amorphous SiBCN (hydrogen content 8 at.%, cell composition Si$_{28}$B$_{24}$N$_{54}$C$_8$H$_{10}$), reaction Si-N + HBr → Si-Br + H-N of one molecule with one Si-N bond, at one 1.77 Å bond picked for a low transition state and for a low product, with the attacked Si bonded to 3 N and 1 C, and the leaving N to 1 H, 1 B and 1 Si at angles of 108° and 146° to the bond
functional: r2SCAN+rVV10
remark: the glass is a bond-switching model; other bonds change too; this glass's gap and easiest reactions may be those of defects; the molecule splits at another bond first
ΔZPE of reaction (vs. free molecule + bare glass): 0.23 eV

amorphous Si$_2$N$_2$O with 1.7 × 10¹⁴ NH$_2$/cm², 3.4 × 10¹⁴ OH/cm² and 3.4 × 10¹⁴ NH/cm², etch step (*N)(*O)2Si(NH2) + HF(g) → (*N)(*O)2SiF + NH3(g) (HF replacing NH2), Si site with initial bond lengths Si-O 1.63, 1.64 Å and Si-N 1.71, 1.72 Å, breaking the 1.71 Å bond, 1.18 nm² cell
functional: r2SCAN+rVV10
remark: its edge-sharing tetrahedra may be unusually reactive; one patch of a glass that a learned potential made; one site of one small amorphous model; the surface is metastable, as it has a lower form
ZPVE term in ΔE$_r$ (sep. reactants → sep. products): 0.05 eV

α-cristobalite SiO$_2$(101) surface with 4.9 single silanol groups/nm², reaction O-SiHCl2* + OH → O-SiCl2(OH)* + H (ligand's substitution by a radical; following O-H* + SiHCl3 → O-SiHCl2* + HCl; the grafted Si is bonded to one O of the surface), 1.63 nm² supercell
functional: r2SCAN+rVV10
reaction zero-point energy change ΔZPE (infinitely separated reactants to infinitely separated products): -0.06 eV

a-La$_2$Hf$_2$O$_7$, reaction La-O + HCl → La-Cl + H-O of one molecule with one La-O bond, one 2.41 Å La–O bond picked for a low transition state and a low product, attacked La bonded to 6 O, leaving O bonded to 1 Hf and 2 La at 86° and 117° to the bond
functional: r2SCAN+rVV10
remark: a learned potential made the glass; other bonds change too; the molecule falls apart with no barrier; the attacked bond doesn't fully break; the energy may include a settling of the glass
ΔZPE of reaction (vs. free molecule + bare glass): 0.16 eV

a-GeSe$_2$, reaction Se-Se + HCl → Se-Cl + H-Se of one molecule with one Se-Se bond, at one 2.34 Å bond picked for a low transition state and for a low product, with the attacked Se bonded to 1 Se and 1 Ge, and the leaving Se to 1 Se and 1 Ge at an angle of 101° to the bond
functional: r2SCAN+rVV10
remark: a learned potential made the glass; the attacked bond doesn't fully break; counted from a lower form of the glass
ΔZPE of reaction (vs. free molecule + bare glass): 0.04 eV

dimerized Si(100)-(2×1) with one terminal Si-H bond per dimer atom, etch step (*Si)2(*SiH)SnH + H(g) → (*Si)2SnH2 + *SiH• (H• breaking the Sn-Si dimer bond, from the Sn side; Sn in place of the reacting Si atom), 1.18 nm² surface cell
functional: r2SCAN+rVV10
ZPE correction to the reaction energy (separated reactants → product): 0.14 eV

hydrogen-passivated germanium (001) surface with 2×1 periodicity, reaction CH3(g) + H* → CH4(g) (abstraction by a radical) at a surface Sn atom next to Ge, 2.56 nm² surface cell
functional: r2SCAN+rVV10
change in the reaction energy on including ZPE, for separated reactants going to separated products: 0.23 eV